Calculated properties

Crystal & System & Method & Remark & Result \\
\hline
amorphous InGaZnO_x (In/Ga/Zn molar ratio 1/3/6) & O atom (neighbours Ga at 1.84 Å (which has 4 O), Zn at 1.94 Å (5 O), Zn at 2.31 Å (5 O), In at 2.34 Å (6 O)), quenched structure 1, no defects & r²SCAN & not checked against measurements; a learned potential made the glass & initial-state O 1s core-level shift (CLS) from the mean O binding energy in the defect-free film 0.01 eV \\
amorphous In-Zn mixed oxide with a molar In-to-Zn ratio of 1:2 & O atom (bonded to 2 In and 2 Zn; 3.83 Å from the defect) at an O vacancy (charge +2; the missing O was bonded to 2 In and 2 Zn; nearest metals In at 2.2 Å, Zn at 2.3 Å, Zn at 2.4 Å, In at 2.6 Å and Zn at 3.4 Å) & r²SCAN & not checked against measurements; a learned potential made the glass; includes a lasting rearrangement of the glass; without the cell's charged background, about 0.2 eV higher per unit of positive charge; with the core hole its sign may differ & initial-state O 1s core-level shift (CLS) from the mean O binding energy in the defect-free film 0.46 eV; initial-state O 1s core-level shift (CLS) from the same atom's binding energy in the pristine structure 0.33 eV \\
amorphous InGaZnO_x (In/Ga/Zn molar ratio 4/1/1) & O atom (bonded to 2 In, 1 Ga and 1 Zn; 3.50 Å from the defect) at interstitial H (charge -1; as a hydroxyl; nearest metals In at 2.3 Å, Zn at 2.4 Å, In at 2.6 Å, In at 2.7 Å and In at 3.4 Å) & r²SCAN & not checked against measurements; a learned potential made the glass; it may ionize in a larger cell; metals trap two of the electrons, and in HSE06 such forms are almost never as stable as charge +1; includes a lasting rearrangement of the glass; without the cell's charged background, about 0.2 eV higher per unit of positive charge; with the core hole its sign may differ & initial-state O 1s core-level shift (CLS) from the mean O binding energy in the defect-free film -0.22 eV; initial-state O 1s core-level shift (CLS) from the same atom's binding energy in the pristine structure -0.35 eV \\
amorphous InGaZnO_x (In/Ga/Zn molar ratio 2/1/1) & O atom (bonded to 1 In and 2 Ga; 3.49 Å from the defect) at an O vacancy (charge +2; the missing O was bonded to 1 In and 2 Ga; nearest metals In at 2.1 Å, Ga at 2.6 Å, Ga at 2.7 Å, Zn at 3.2 Å and In at 3.3 Å) & r²SCAN & not checked against measurements; a learned potential made the glass; without the cell's charged background, about 0.2 eV higher per unit of positive charge; with the core hole its sign may differ & initial-state O 1s core-level shift (CLS) from the mean O binding energy in the defect-free film 0.15 eV; initial-state O 1s core-level shift (CLS) from the same atom's binding energy in the pristine structure 0.01 eV \\